Q: What does PBEsol with a finer k-mesh on r2SCAN+rVV10 geometries give for a short-circuited thin-film capacitor of (001)-oriented P4mm BaTiO3 contacted by the RuO2 planes of two SrRuO3(001) electrodes (17 cation planes thick, ending in BaO, cubic perovskite SrRuO3 strained to fit the film, abrupt single-domain model, with Ca in place of all the outermost cations at its top interface, at the top electrode) (remark: the same calculation in r2SCAN+rVV10 missed its lab check; sensitive to spin; a band edge may be pinned at the Fermi level; a band edge is near the Fermi level in r2SCAN+rVV10, so carriers may spill into the film; includes any change in the interface's bonding)?
A: The change in the electron barrier on polarization switching (pointing away from the electrode minus toward it) is 0.64 eV.

Q: What does scalar-relativistic r2SCAN give for an isolated pair of neutral Si and Pt atoms (lowest electronic state found)?
A: The highest occupied orbital energy (0.6 Å apart) is -5.66 eV, the highest occupied orbital energy (0.7 Å apart) is -5.48 eV, the highest occupied orbital energy (0.8 Å apart) is -5.39 eV, the highest occupied orbital energy (0.9 Å apart) is -5.35 eV, the highest occupied orbital energy (1 Å apart) is -4.83 eV and the highest occupied orbital energy (1.1 Å apart) is -4.34 eV.

Q: What does ωB97M-V//ωB97X-D3(BJ) give for gaseous HfCpBr2⁻ (anion of: dibromo(cyclopentadienyl)hafnium) (remark: a ground state's spin is unsure)?
A: The ground-state spin multiplicity is 1.

Task: estimate the scalar-relativistic r2SCAN result for the carbon–yttrium neutral-atom pair in isolation (lowest-lying electronic state obtained).
Answer: energy of the next electron configuration found above the lowest (0.3 Å apart) 0.61 eV, energy of the next electron configuration found above the lowest (0.35 Å apart) 0.34 eV, energy of the next electron configuration found above the lowest (0.4 Å apart) 0.24 eV, energy of the next electron configuration found above the lowest (0.45 Å apart) 0.31 eV, energy of the next electron configuration found above the lowest (0.5 Å apart) 0.20 eV and energy of the next electron configuration found above the lowest (0.6 Å apart) 0.10 eV

Task: estimate the r2SCAN+rVV10 result for an isolated Ir adatom on Ir(110) (remark: this method missed its lab check on metal adatoms; the program warned about an electronic state; the slab's magnetism may be an artefact).
Answer: adsorption energy from the free atom (negative if bound) -6.842 eV

Q: What does scalar-relativistic r2SCAN give for the gallium–iridium neutral-atom pair in isolation (lowest electronic state found, unrestricted calculation)?
A: The net number of unpaired spins (1.4 Å apart) is 0.00, the net number of unpaired spins (1.6 Å apart) is 2, the net number of unpaired spins (1.8 Å apart) is 2, the net number of unpaired spins (2 Å apart) is 2 and the net number of unpaired spins (2.2 Å apart) is 2.

Task: estimate the optB88-vdW//rev-vdW-DF2 result for surface-bound CN on the Al-terminated (001) plane of theta-phase CuAl2 (surface cell area 1.46 nm²) (remark: not checked against measurements; the surface itself rearranges; may be far too high, as forms that rebuild the surface were set aside).
Answer: mean formation energy per adsorbate (9.6 per nm², against CH4(g), NH3(g) and H2(g)) 2.22 eV

Q: What does HSE06 on r2SCAN geometries give for a Ga atom (bonded to 5 O; 3.58 Å from the defect) at an O vacancy (charge 0; the missing O was bonded to 1 In, 1 Ga and 2 Zn; nearest metals In at 1.4 Å, Zn at 1.8 Å, Zn at 2.6 Å, Ga at 3.0 Å and Ga at 3.6 Å) in a-In–Ga–Zn–O with cation ratio In:Ga:Zn = 3:1:2 (remark: such values missed their lab check; a learned potential made the glass)?
A: The quadrupole coupling C_Q of ⁷¹Ga is -12.9 MHz.

Task: estimate the ωB97M-V/SMD//B3LYP-D4 result for Si-O hydrolysis aided by H2NCH2CH2NH2 (aqueous, SiO2 modeled as the cluster SiF3-OSi(OH)3) (3 additional explicit water molecules, 1 M etchant, associative mechanism) (remark: this method missed its lab check).
Answer: electronic energy of the reactant complex relative to the separated reactants -78.4 kJ/mol, electronic energy of the first transition state relative to the separated reactants (Si-O forms) -67.6 kJ/mol, electronic energy of the first intermediate relative to the separated reactants (adduct) -88.5 kJ/mol, electronic energy of the second transition state relative to the separated reactants (2 H transfers) -72.8 kJ/mol, electronic energy of the second intermediate relative to the separated reactants (adduct) -149.9 kJ/mol and electronic energy of the third transition state relative to the separated reactants (Si-O forms and H transfer) -106.6 kJ/mol

Task: estimate the PBEsol on rescaled r2SCAN geometries result for a freestanding (001) thin film (t = 0.43 nm) of titanium disilicide in #70 (a < b < c, 2 atomic layers thick, T = 300 K, transport along [100]) (remark: not checked against measurements).
Answer: ballistic conductance per width (Fermi level shifted by -0.2 eV) 3.98 G₀/nm, ballistic conductance per width (Fermi level shifted by -0.1 eV) 4.47 G₀/nm, ballistic conductance per width (Fermi level shifted by +0.1 eV) 4.49 G₀/nm and ballistic conductance per width (Fermi level shifted by +0.2 eV) 4.21 G₀/nm

Task: estimate the harmonic transition-state theory on rev-vdW-DF2 result for the decomposition of surface-bound CH3CCCCH2 to surface-bound CH3CCCCH and hydrogen adatom on Mo(110) (remark: this method missed its lab check on barriers).
Answer: log10 of the forward rate constant in s⁻¹ (200 °C) 9.9, log10 of the forward rate constant in s⁻¹ (300 °C) 10.4, log10 of the forward rate constant in s⁻¹ (400 °C) 10.7 and log10 of the backward rate constant in s⁻¹ (300 °C, per site at unit coverages) 3.4

Q: What does HSE06 on r2SCAN geometries give for an O atom (bonded to 1 In and 2 Ga; 2.77 Å from the defect) at an O vacancy (charge 0; the missing O was bonded to 2 In and 1 Ga; nearest metals Ga at 1.6 Å, In at 1.8 Å, In at 2.4 Å, Ga at 3.3 Å and Zn at 3.4 Å) in a-InGaZnO4 (cooling rate 3 K/ps) (remark: such values missed their lab check; a learned potential made the glass)?
A: The quadrupole coupling C_Q of ¹⁷O is 5.08 MHz.

Task: estimate the PBEsol result for P at the coincidence interface of Cu(111) with cubic (3C) SiC(111) terminated by Si (area per solute 0.72 nm², supercell with 13:9 surface cells, rotation angle 13.9°, in-plane strains in SiC of -1.4% and -1.4%) (remark: the same calculation in r2SCAN missed its lab check; an idealized interface, with no sites tried inside the SiC; the conductor would break within itself first; includes a transfer of charge that parted faces wouldn't have).
Answer: Rice-Wang change in the work of separation per solute atom (negative if embrittling) (solute on the SiC fracture surface) -1.69 eV

Q: What does r²SCAN give for the prismatic stacking fault (PSF) on the (11-20) plane of gallium nitride in #186 (R = 1/2[1-101], 30 Å between successive fault planes) (remark: not checked against measurements)?
A: The calculated band gap narrowing is 0.097 eV, the valence band edge relative to the perfect crystal's is 0.078 eV and the conduction band edge relative to the perfect crystal's is -0.019 eV.

Q: What does ωB97M-V/SMD//B3LYP-D4 with no outer waters give for the [CrF3(H2O)]⁻ anion in water (square planar, quintet)?
A: The lowest Wiberg bond order from Cr to F is 0.35, the highest Wiberg bond order from Cr to F is 0.38 and the Wiberg bond order from Cr to water is 0.23.

Q: What does transition-state theory on optB88-vdW//r2SCAN+rVV10 (no better than guessing on published processes) give for the initial uptake of Mo(CO)6 after the inhibitor (dimethylamino)trimethylsilane (100 Pa; a full layer wherever it stays) on clean molybdenum (110) versus OH-terminated amorphous SiO2 (4.1 OH/nm²) (gas-phase precursor at a pressure of 10 Pa) (remark: r2SCAN+rVV10 missed its lab check on sticking probabilities; first steps on ideal surfaces, not a film's selectivity; one patch of a glass that a learned potential made; the slab has a lower form; this approach missed its lab check on selectivity; uptake on Mo(110) is rough; uptake on SiO2 is rough)?
A: The log10 of the uptake rate on Mo(110) over that on SiO2 (150 °C) is 11.2 and the log10 of the uptake rate on Mo(110) over that on SiO2 (250 °C) is 8.8.

Q: What does r2SCAN on r2SCAN+rVV10 geometries give for a surface Ru atom (bonded to 9 Ru, and to F of the adsorbate; level with the adsorbate-free surface's top heavy atom; one of 3 alike) beside adsorbed atomic F on bare Ru(0001) (coverage 0.99 per nm²)?
A: The Bader charge of Ru (ground state) is 0.12 e and the Bader charge of Ru (with the core hole, counting its charge) is -0.15 e.

Q: What does RPBE give for Cu-for-W substitution at the (114)[1-10] symmetric tilt grain boundary in WSi2 with the C11b structure (one segregated atom for every 0.82 nm² of boundary) (remark: not checked against measurements)?
A: The segregation energy from a substitutional site in bulk WSi2 (negative if bound) (most stable site) is -1.43 eV.

Task: estimate the r2SCAN+rVV10 result for polar Pca2₁ ZrO2 containing Ba on 3.12% of cation sites together with compensating O-site vacancies on 1.56% of O sites ((111) film, -3% biaxial strain, Zr31BaO63 SQS cell, homogeneous polarization switching via Pbcm with O crossing the cation planes) (remark: not checked against measurements).
Answer: switching barrier 95.1 meV per formula unit, energy of the reversed state relative to the start, with the dopants left in place -9.2 meV per formula unit, spontaneous polarization (half the charge switched along c) 59.3 μC/cm² and spontaneous polarization (normal to the film) 35.7 μC/cm²

Task: estimate the PBE0-D3(BJ)/SMD//B3LYP-D4 result for the aqueous cleavage of the Si-O bond of SiF3-OPO(OH)2 (a cluster model of phosphosilicate glass) by water (helped by H3PO4) (3 further explicit waters, etchant at 1 mol/L, associative path) (remark: this method missed its lab check; the change with temperature is unreliable).
Answer: log10 of the Eyring rate per bond in s⁻¹ (80 °C, 1 mol/L of etchant) 9.6 and log10 of the Eyring rate per bond in s⁻¹ (160 °C, 1 mol/L of etchant) 9.8

Task: estimate the HSE06 ΔSCF on r2SCAN geometries result for Si on In's site next to interstitial O in bixbyite In2O3 in Ia-3 (charge -1, on the In site with 6 O at 2.13 to 2.23 Å, atom: O with 1 Si at 1.63 Å and 3 In at 2.15 to 2.37 Å, part of the defect) (remark: such values missed their lab check).
Answer: core-level O 1s binding-energy shift (relative to the perfect crystal) -0.04 eV

Q: What does r2SCAN+rVV10 give for wurtzite GaN co-doped with Zn (4.17% of cation sites) and Si (4.17% of cation sites) (σ = 0, Ga44Zn2Si2N48 SQS (one configuration), homogeneous P reversal, wurtzite → h-BN-like → inverted wurtzite) (remark: this method missed its lab check; real films switch at far lower fields)?
A: The intrinsic coercive field from the path's steepest slope (forward) is 41.6 MV/cm and the intrinsic coercive field from the path's steepest slope (backward) is 42.1 MV/cm.

Task: estimate the HSE06 ΔSCF on r2SCAN+rVV10 geometries result for an O atom (in a molecule with no bond to the surface; bonded to S; accepting an H bond from O; one of 2 alike) of intact adsorbed MeSO3H on amorphous SiO2 surface at a coverage of 4.1 OH per nm² (adsorbed at a surface density of 0.69 × 10¹⁴ per cm²) (remark: not checked against measurements; one small patch, and a learned potential made the glass; the surface is metastable, as it has a lower form).
Answer: core-level O 1s binding-energy shift (relative to O bonded to S in gaseous MeSO3H) -0.59 eV

Q: What does detailed balance with unit sticking on optB88-vdW//rev-vdW-DF2 give for the HCN adsorbate on the N/Ti-terminated TiN(100) facet (remark: the same calculation in rev-vdW-DF2 missed its lab check on binding energies)?
A: The log10 of the desorption rate constant in s⁻¹ (200 °C) is 9.2, the log10 of the desorption rate constant in s⁻¹ (300 °C) is 10.5 and the log10 of the desorption rate constant in s⁻¹ (400 °C) is 11.3.